Calculated properties

formula  system  method  remark  Bader charge of the kicked Si (before the kick) [e]  mean Bader charge of the Si bonded to it (before the kick) [e]
F-modified H-Si(110) (originally one H on each top Si, 2.4 F/nm² in place of H)  recoil ejection of SiF from the surface, recoil group: whole SiF, direction: outward normal, Si-Si bonds to surface: 3, depth of group's Si below highest atom: 1.31 Å, cell: 1.25 nm², temperature: 0 K  DFT-r2SCAN  Bader's method divides the host's own bonds unreliably  0.71  0.48